First-principles data

## dissociation of adsorbed CF4 into adsorbed CF3 and F on Rh(100)
harmonic transition-state theory on optB88-vdW//rev-vdW-DF2 results
remark: the same calculation in rev-vdW-DF2 missed its lab check on barriers; the program warned about an electronic state
log10 of the forward rate constant in s⁻¹ (200 °C): -4.0
log10 of the forward rate constant in s⁻¹ (300 °C): -0.9
log10 of the forward rate constant in s⁻¹ (400 °C): 1.2
log10 of the backward rate constant in s⁻¹ (300 °C, per site at unit coverages): -5.6
log10 of the reaction probability per collision from the gas (300 °C): -13.8

## reaction Ru(dmbd)(CO)3* → Ru(CO)3* + dmbd* on Ru(10-15) precovered with 5.9 O per nm², 1.69 nm² cell, dmbd: 2,3-dimethylbutadiene
harmonic transition-state theory on RPBE//rev-vdW-DF2 results
remark: the layer rearranges into a higher form than its reference, and a lower one may exist; the search may have missed a lower arrangement of the layer; a lower path, on which other bonds change too, may exist; DFT didn't follow the whole path; may be too fast, as any rise to the separated fragments isn't counted
log10 of the forward rate constant in s⁻¹ (200 °C): 5.8
log10 of the forward rate constant in s⁻¹ (300 °C): 7.4
log10 of the forward rate constant in s⁻¹ (400 °C): 8.6
log10 of the reaction probability per collision from the gas (300 °C, if the layer doesn't block it): -12.1

## cleavage of Zr(C2H5)I3* into Zr(C2H4)I3* + H* on a D0₂₃ ZrAl3(110) slab terminated by Al
harmonic transition-state theory on r2SCAN+rVV10//rev-vdW-DF2 results
remark: the same calculation in rev-vdW-DF2 missed its lab check on barriers; the barrier may be too low, as DFT didn't follow the whole path
log10 of the forward rate constant in s⁻¹ (200 °C): 6.8
log10 of the forward rate constant in s⁻¹ (300 °C): 7.9
log10 of the forward rate constant in s⁻¹ (400 °C): 8.7
log10 of the backward rate constant in s⁻¹ (300 °C, per site at unit coverages): 6.9

## the reaction Ir(C2H4)2(acac)* → Ir(CH3C(O)CC(CH3)O)(C2H4)2* + H* on Ir(211) precovered with 5.5 H per nm², 1.82 nm² cell, acac: acetylacetonate
harmonic transition-state theory on RPBE//rev-vdW-DF2 results
remark: may be too fast, as any rise to the separated fragments isn't counted; the reactant is unbound in this method, so this means little
log10 of the forward rate constant in s⁻¹ (200 °C): 3.5
log10 of the forward rate constant in s⁻¹ (300 °C): 5.3
log10 of the forward rate constant in s⁻¹ (400 °C): 6.6

## CH3OH* dissociation to CH2OH* + H* on CH2CHCH2/Mo(321) with 2.7 CH2CHCH2 species/nm², 1.11 nm² of surface per periodic cell
harmonic transition-state theory on RPBE//rev-vdW-DF2 results
remark: the layer rearranges into a higher form than its reference, and a lower one may exist; the reactant is unbound in this method, so this means little
log10 of the forward rate constant in s⁻¹ (200 °C): 3.3
log10 of the forward rate constant in s⁻¹ (300 °C): 5.0
log10 of the forward rate constant in s⁻¹ (400 °C): 6.1

## CHNH* → HCN* + H* on the Al-terminated NiAl(100) surface
harmonic transition-state theory on optB88-vdW//rev-vdW-DF2 results
remark: the same calculation in rev-vdW-DF2 missed its lab check on barriers
log10 of the forward rate constant in s⁻¹ (200 °C): -6.3
log10 of the forward rate constant in s⁻¹ (300 °C): -2.8
log10 of the forward rate constant in s⁻¹ (400 °C): -0.3
log10 of the backward rate constant in s⁻¹ (300 °C, per site at unit coverages): -1.7

## the reaction COOH* → CO* + OH* on Al-terminated Ni2Al3(10-11)
harmonic transition-state theory on optB88-vdW//rev-vdW-DF2 results
remark: the same calculation in rev-vdW-DF2 missed its lab check on barriers
log10 of the forward rate constant in s⁻¹ (200 °C): 6.9
log10 of the forward rate constant in s⁻¹ (300 °C): 8.0
log10 of the forward rate constant in s⁻¹ (400 °C): 8.7
log10 of the backward rate constant in s⁻¹ (300 °C, per site at unit coverages): -1.9

## the reaction NH2* + O* → NH* + OH* on Mo/Si-terminated tetragonal MoSi2(110)
harmonic transition-state theory on rev-vdW-DF2 results
remark: this method missed its lab check on barriers
log10 of the forward rate constant in s⁻¹ (200 °C, per site at unit coverages): 2.7
log10 of the forward rate constant in s⁻¹ (300 °C, per site at unit coverages): 4.5
log10 of the forward rate constant in s⁻¹ (400 °C, per site at unit coverages): 5.8
log10 of the backward rate constant in s⁻¹ (300 °C, per site at unit coverages): 5.2

## the reaction Co(CH2CHCH2)(CO)3* → Co(CO)3* + CH2CHCH2* on Si-terminated CoSi2(111) precovered with 8.1 H per nm², 1.49 nm² cell
harmonic transition-state theory on optB88-vdW//rev-vdW-DF2 results
remark: the same calculation in rev-vdW-DF2 missed its lab check on clean surfaces' barriers; the layer has a lower arrangement that the search missed; a lower path may have been missed; may be too fast, as any rise to the separated fragments isn't counted
log10 of the forward rate constant in s⁻¹ (200 °C): 8.9
log10 of the forward rate constant in s⁻¹ (300 °C): 9.8
log10 of the forward rate constant in s⁻¹ (400 °C): 10.5

## reaction SiH3N(CH3)2* → N(CH3)2* + SiH3* on Si-terminated MnP-type RhSi(011) (axes b < a < c) precovered with 3.8 CH2CHCH2 per nm², 1.58 nm² of surface per periodic cell
harmonic transition-state theory on rev-vdW-DF2 results
remark: this method missed its lab check on clean surfaces' barriers; the layer rearranges into a higher form than its reference, and a lower one may exist; an adsorbed state may be short-lived; it may split as it lands; the layer has a lower arrangement that the search missed; only an estimate, as no saddle converged; may be too fast, as any rise to the separated fragments isn't counted
log10 of the forward rate constant in s⁻¹ (200 °C): 12.1
log10 of the forward rate constant in s⁻¹ (300 °C): 12.2
log10 of the forward rate constant in s⁻¹ (400 °C): 12.3

## reaction Ti(N(CH3)2)2Cl* → Ti(N(CH3)2)Cl* + N(CH3)2* on Si/Ti-terminated C54-TiSi2(131) (axes a < b < c)
harmonic transition-state theory on r2SCAN+rVV10//rev-vdW-DF2 results
remark: the same calculation in rev-vdW-DF2 missed its lab check on barriers
log10 of the forward rate constant in s⁻¹ (200 °C): 0.2
log10 of the forward rate constant in s⁻¹ (300 °C): 2.5
log10 of the forward rate constant in s⁻¹ (400 °C): 4.2
log10 of the backward rate constant in s⁻¹ (300 °C, per site at unit coverages): 2.3

## the reaction Hf(N(CH3)2)(NH2)(Cp)* → Hf(N(CH3)2)Cp(NH)* + H* on Hf/N-terminated HfN(100)
harmonic transition-state theory on rev-vdW-DF2 results
remark: this method missed its lab check on barriers; the barrier may be too low, as DFT didn't follow the whole path
log10 of the forward rate constant in s⁻¹ (200 °C): 5.3
log10 of the forward rate constant in s⁻¹ (300 °C): 6.6
log10 of the forward rate constant in s⁻¹ (400 °C): 7.5
log10 of the backward rate constant in s⁻¹ (300 °C, per site at unit coverages): 0.4

## reaction Cu(iPr-amd)* → Cu(CH3CH(CH2)NC(CH3)NCH(CH3)CH3)* + H* on Al-terminated θ-CuAl2(001) precovered with 1.1 iPr-amd per nm², 1.83 nm² cell, iPr-amd: N,N'-diisopropylacetamidinate
harmonic transition-state theory on optB88-vdW//rev-vdW-DF2 results
remark: the same calculation in rev-vdW-DF2 missed its lab check on clean surfaces' barriers; may be too fast, as any rise to the separated fragments isn't counted
log10 of the forward rate constant in s⁻¹ (200 °C): -3.7
log10 of the forward rate constant in s⁻¹ (300 °C): -1.0
log10 of the forward rate constant in s⁻¹ (400 °C): 1.0
log10 of the reaction probability per collision from the gas (300 °C, if the layer doesn't block it): 0.0